PBEsol on r2SCAN+rVV10 geometries predicts that a freestanding HfO2 membrane with (001) faces and 6 cation layers, derived from the polar oIII polymorph (Pca2_1) (polar axis c, 1×2 cell, with 2 × (OH⁻ added on the positive face and H⁺ added on the negative face), doped with 1 La for Hf and 1 F for O per 52 Å² cell, dopants in the outermost cation layer at the polarization's negative face) (remark: not checked against measurements; sensitive to the arrangement of H) has a change in vacuum-level discontinuity on dopant incorporation (surface with positive polarization charge minus surface with negative polarization charge) of 0.20 eV. PBEsol on r2SCAN+rVV10 geometries gives a freestanding Hf0.5Zr0.5O2 membrane with (001) faces and 6 cation layers, derived from the polar oIII polymorph (Pca2_1) (polar axis c, Hf and Zr in alternate planes, 1×2 cell, with 2 × (OH⁻ added on the positive face and H⁺ added on the negative face), doped with 1 Ge for Hf per 53 Å² cell, dopants in the middle layers) (remark: not checked against measurements; sensitive to the arrangement of H; its sign can depend on which middle layer the dopants took) a change in vacuum-level discontinuity on dopant incorporation (surface with positive polarization charge minus surface with negative polarization charge) of 0.44 eV. LDA on r2SCAN+rVV10 geometries predicts that a free-standing (001) film of 6 cation layers cut from polar orthorhombic (Pca21) Hf0.5Zr0.5O2 (polar axis c, Hf and Zr in alternate planes, 1×2 cell, with 2 × (OH⁻ added on the positive face and H⁺ added on the negative face), doped with 1 Si for Hf per 53 Å² cell, dopants in the outermost cation layer at the polarization's negative face) (remark: not checked against measurements; includes a lasting rearrangement of the host; sensitive to the arrangement of H) has a change in vacuum-level discontinuity on dopant incorporation (surface with positive polarization charge minus surface with negative polarization charge) of -1.31 eV. PBEsol on r2SCAN+rVV10 geometries predicts that a freestanding Hf0.5Zr0.5O2 membrane with (001) faces and 6 cation layers, derived from the polar oIII polymorph (Pca2_1) (polar axis c, Hf and Zr in alternate planes, 1×2 cell, with 2 × (OH⁻ added on the positive face and H⁺ added on the negative face), doped with 2 Gd for Hf and 1 O vacancy per 53 Å² cell, dopants in the outermost cation layer at the polarization's positive face) (remark: not checked against measurements; includes a lasting rearrangement of the host; sensitive to the arrangement of H) has a change in vacuum-level discontinuity on dopant incorporation (surface with positive polarization charge minus surface with negative polarization charge) of 0.00 eV. r2SCAN on r2SCAN+rVV10 geometries predicts that a free-standing (100) film of 6 cation layers cut from polar orthorhombic (Pca21) Hf0.5Zr0.5O2 (polar axis c, Hf and Zr in alternate planes, 1×2 cell, bare, doped with 1 Ti for Hf per 51 Å² cell, dopants in the middle layers) (remark: not checked against measurements; the doped film is only metastable; its sign can depend on which middle layer the dopants took) has a change with doping in E_vac(high) − E_vac(low), with high and low denoting the faces as ranked before doping of -0.01 eV. LDA on r2SCAN+rVV10 geometries predicts that a freestanding Hf0.5Zr0.5O2 membrane with (001) faces and 6 cation layers, derived from the polar oIII polymorph (Pca2_1) (polar axis c, Hf and Zr in alternate planes, 1×2 cell, with 2 × (OH⁻ added on the positive face and H⁺ added on the negative face), doped with 2 N for O and 1 O vacancy per 53 Å² cell, dopants in the outermost cation layer at the polarization's positive face) (remark: not checked against measurements; includes a lasting rearrangement of the host; sensitive to the arrangement of H) has a change in vacuum-level discontinuity on dopant incorporation (surface with positive polarization charge minus surface with negative polarization charge) of 0.30 eV. LDA on r2SCAN+rVV10 geometries gives a freestanding HfO2 membrane with (001) faces and 6 cation layers, derived from the polar oIII polymorph (Pca2_1) (polar c axis, 1×2 cell, 2 OH⁻ on the P+ face and 2 H⁺ on the P− face, 2 Al_Hf + 1 V_O per 52 Å² cell, Al in the outermost cation layer of the P− face) (remark: not checked against measurements; sensitive to the arrangement of H) a change in vacuum-level discontinuity on dopant incorporation (surface with positive polarization charge minus surface with negative polarization charge) of -0.26 eV. PBEsol on r2SCAN+rVV10 geometries predicts that a freestanding ZrO2 membrane with (001) faces and 6 cation layers, derived from the polar oIII polymorph (Pca2_1) (polar c axis, 1×2 supercell, 2 OH⁻ adsorbed on the positive surface and as many H⁺ on the negative, 1 Sr substituting for Zr and 1 O vacancy, all per 53 Å² cell, dopants in the central layers) (remark: not checked against measurements; sensitive to the arrangement of H; its sign can depend on which middle layer the dopants took) has a change in vacuum-level discontinuity on dopant incorporation (surface with positive polarization charge minus surface with negative polarization charge) of -1.33 eV. r2SCAN on r2SCAN+rVV10 geometries gives a freestanding ZrO2 membrane with (001) faces and 6 cation layers, derived from the polar oIII polymorph (Pca2_1) (polar axis along c, 1×2 supercell (53 Å²) with 2 OH⁻ adsorbed on the positive surface and 2 H⁺ on the negative, 1 Si substituting for Zr in the positive surface's outermost cation layer) (remark: not checked against measurements; sensitive to the arrangement of H) a change in vacuum-level discontinuity on dopant incorporation (surface with positive polarization charge minus surface with negative polarization charge) of -0.04 eV. PBEsol on r2SCAN+rVV10 geometries gives a freestanding HfO2 membrane with (001) faces and 6 cation layers, derived from the polar oIII polymorph (Pca2_1) (1 Ce_Hf per 1×2 surface cell (52 Å²) in cation layer 1 from the P− surface, 2 × (OH⁻ on P+, H⁺ on P−) adsorbed per cell, polar axis ∥ [001]) (remark: not checked against measurements; sensitive to the arrangement of H) a change in vacuum-level discontinuity on dopant incorporation (surface with positive polarization charge minus surface with negative polarization charge) of -0.53 eV. LDA on r2SCAN+rVV10 geometries gives a freestanding ZrO2 membrane with (001) faces and 6 cation layers, derived from the polar oIII polymorph (Pca2_1) (polar axis ∥ c, per 1×2 cell of 53 Å²: 2 OH⁻ on the positive face, 2 H⁺ on the negative face, 2 Al-for-Zr substitutions, 1 O vacancy, with Al in the surface cation layer at the positive end of the polarization) (remark: not checked against measurements; includes a lasting rearrangement of the host; sensitive to the arrangement of H) a change in vacuum-level discontinuity on dopant incorporation (surface with positive polarization charge minus surface with negative polarization charge) of -0.02 eV.